Computed values

calcium selenide (Ca4Se3) in R-3m, #166, (10-11) surface plane, 10.6 Å thick layer | SG4 (remark: doubtful: the cells may differ in a second way, such as a distortion that only some of them made, so their differences needn't come from the stated change) | work function: 3.6 eV
indium gallium aluminum phosphide (In2GaAl4P7) in Imm2, #44, thallium at the indium position, substitution level 1/4 | GW (G₀W₀@r2SCAN) | calculated largest energy gap near the Fermi level: 1.960 eV | calculated occupied-unoccupied gap: 1.960 eV
ReOF2 in C2/m, #12, two-dimensional crystal, 1 ML | GGA-PBEsol | D(E) averaged from about 0.2 eV below to about 0.2 eV above EF: 0.194 states/eV per atom
MgYCu in C2/m | HSE06 hybrid DFT | D(E) averaged from about 0.4 eV below to about 0.4 eV above EF: 0.569 states/eV per atom